First-principles data

With PBEsol, we obtain for a Se_{As} center in As₂GeK₂ (space group Ibam) (12.5% Se-doped) (remark: doubtful: the moment doesn't fit the electron count, so bands are partly filled on this k-mesh) a net magnetic moment of the simulation cell (spin only) of 0.840 μB and a maximum site-projected spin moment of 0.064 μB.
Calculations on a V_{Sb}× center in BiSbSe₃ (space group R3m) (supercell size: 35 atoms) with LDA (remark: doubtful) yield a net magnetic moment of the simulation cell (spin only) of 0.131 μB and a maximum site-projected spin moment of 0.010 μB.
With PBE, we obtain for O substituting for F in H4NF (space group P63mc) (25% O) a net magnetic moment of the simulation cell (spin only) of 1 μB and a maximum site-projected spin moment of 0.813 μB.
With PBE, we obtain for Pb substituting for Ag in AgCrSe2 (space group R3m) (under +1% of biaxial strain in the (0001) plane, 1 in 7) a net magnetic moment of the simulation cell (spin only) of 22 μB and a maximum site-projected spin moment of 3.017 μB.
With PBE+D3(BJ), we obtain for a Zn_{In} center in indium(II) telluride (space group P6₃/mmc) (1 of 16 replaced) (remark: doubtful: the moment doesn't fit the electron count, so bands are partly filled on this k-mesh) a net magnetic moment of the simulation cell (spin only) of 0.523 μB and a maximum site-projected spin moment of 0.022 μB.
With PBE, we obtain for a V_{As}× center in AsBGaSb (space group R3m) (supercell size: 28 atoms) (remark: doubtful) a net magnetic moment of the simulation cell (spin only) of 0.481 μB and a maximum site-projected spin moment of 0.166 μB.
Calculations on a F_{O} center (site 2 of 3) in tantalum(V) oxide (space group Pmmn) (10% F-doped) with AM05 (remark: doubtful) yield a net magnetic moment of the simulation cell (spin only) of 0.069 μB and a maximum site-projected spin moment of 0.032 μB.
Calculations on vanadium substituting for Zn in Cd₂STe₂Zn (space group P3m1) (1 of 4 replaced) with RPBE (remark: doubtful: the moment doesn't fit the electron count, so bands are partly filled on this k-mesh) yield a net magnetic moment of the simulation cell (spin only) of 2.889 μB and a maximum site-projected spin moment of 2.635 μB.
With LDA, we obtain for a neutral Mo vacancy in MoSeTe (space group P63mc) (24-atom cell) (remark: doubtful) a net magnetic moment of the simulation cell (spin only) of 0.314 μB and a maximum site-projected spin moment of 0.066 μB.
Calculations on Ga substituting for Ni in rutile NiF2 (space group P42/mnm) (1 in 8) with PBEsol (remark: doubtful: the moment doesn't fit the electron count, so bands are partly filled on this k-mesh) yield a net magnetic moment of the simulation cell (spin only) of 1.589 μB and a maximum site-projected spin moment of 1.562 μB.
Calculations on a neutral Ge vacancy in Mg2GeSiO6 (space group R3) (40-atom cell) with PBEsol yield a net magnetic moment of the simulation cell (spin only) of 4 μB and a maximum site-projected spin moment of 0.448 μB.
With PBE, we obtain for a Sn_{Al} center (site 1 of 2) in beta-aluminum trifluoride (1 of 6 replaced) a net magnetic moment of the simulation cell (spin only) of 1 μB.